compound, symmetry, system, functional, remark, WF [eV]
CsCrTe2, R-3m, "(11-20) surface, 4.1 Å film", r2SCAN+rVV10, -, 3.7
NiPt2Ge4, R-3m, "(11-20) facet, 7.8 Å slab", r²SCAN, -, 4.8
Ag3Au2, Fdd2, "(010) facet, 10.5 Å slab", HSEsol, doubtful: a label or description may not fit the structure that was computed, 4.3
IrPt, I41/amd, "(001) surface, 7.8 Å film", r²SCAN, -, 5.7
InNb4Te4Se4, F-43m, "(001) facet, 16.5 Å slab", BEEF-vdW, -, 5.2
La2CaTe3, P-3m1, "(10-10) facet, 15.5 Å slab", r²SCAN, -, 3.2
MnSc2C2, C2/m, "(010) facet, 9.3 Å slab", GGA-PBEsol, -, 3.8
CuAu, Pm-3m, "(110) facet, 4.3 Å slab", rev-vdW-DF2, -, 5.3
TaHfC2, P4/nmm, "(100) facet, 8.0 Å slab", DFT-LDA, -, 4.1
In2S3, -, "substitutional Cl impurity at the S site (site 3 of 3) in a sheet, 1 in every 12 substituted", GGA-PBEsol, doubtful, 4.4
LaCo2P2, P4/nmm, "(100) surface, 4.0 Å film", SOGGA, -, 3.4
ScNi, Pm-3m, "(110) surface, 13.3 Å film", GGA-PBEsol, -, 3.6
PdIrSi2, P21/m, "(010) facet, 10.5 Å slab", HSE, -, 4.8
YRhPO, P4/nmm, "(100) surface, 11.7 Å film", r²SCAN, -, 4.1
Ga3Ni2Co, P4/mmm, "(110) facet, 8.0 Å slab", r2SCAN+rVV10, -, 4.9
Ag8Sc, I4/mmm, "(110) facet, 12.2 Å slab", r²SCAN, -, 4.1
ZrTaSi, P4/nmm, "(100) surface, 3.8 Å film", optB88-vdW, -, 4.0
Hg2La, -, "(11-20)-oriented film, t ≈ 8 Å, outermost Hg atoms replaced with Cd", r²SCAN, -, 3.8
AgLaAsF, -, "(100)-oriented film, thickness ≈ 8 Å, indices referred to the ordered cell", GGA-PBEsol, -, 3.7
BiSnAu, P3m1, "(11-20) facet, 4.2 Å slab", r²SCAN, -, 4.5
Sc5Ni4Zn, P4/mmm, "(110) surface, 8.9 Å film", EV93, -, 3.1
RhBi2, P21/c, "(010) surface, 13.6 Å film", GGA-PBEsol, -, 4.3
GaZnBa, P63/mmc, "(11-20) facet, 10.9 Å slab", HSE, -, 2.8
Sn3Au2, P63/mmc, "(0001) facet, 19.7 Å slab", HSE, -, 4.3